Calculated properties

thermal ALD of HfSi on Si-terminated HfSi(210) (axes b < c < a) from Hf(CH3)2Cp2, then Si2H6, doses: 10 Pa for 2 s then 100 Pa for 10 s, with 5 s purges by a mean-field microkinetic model on RPBE//rev-vdW-DF2 (worse than guessing on published processes) (remark: this model missed its lab check; the model has no sink for the precursor's carbon, so any that stays limits growth; no growth of HfSi; that may be false, as this functional puts deposition too far uphill) → net Hf growth per cycle at 100 °C 0.00 atoms/nm², net Si growth per cycle at 100 °C 0.00 atoms/nm², net Hf growth per cycle at 200 °C 0.00 atoms/nm², net Si growth per cycle at 200 °C 0.00 atoms/nm², net Hf growth per cycle at 300 °C 0.00 atoms/nm², net Si growth per cycle at 300 °C 0.00 atoms/nm²
thermal-mode ALD of HfN, step 1 HfBr4, step 2 NH3, on the HfN(100) growth surface with both Hf and N in the terminating layer, doses: 10 Pa for 2 s then 100 Pa for 10 s, with 5 s purges by a mean-field microkinetic model on RPBE//rev-vdW-DF2 (worse than guessing on published processes) (remark: this model missed its lab check; the model lacks some of a nitride's states, so a lack of growth may be false; saturation is unsure, as dense layers rebuild the surface; no growth of HfN; that may be false, as this functional puts deposition too far uphill) → net Hf growth per cycle at 100 °C 0.00 atoms/nm², net N growth per cycle at 100 °C 0.00 atoms/nm², net Hf growth per cycle at 200 °C 0.00 atoms/nm², net N growth per cycle at 200 °C 0.00 atoms/nm², net Hf growth per cycle at 300 °C 0.013 atoms/nm², net N growth per cycle at 300 °C 0.017 atoms/nm²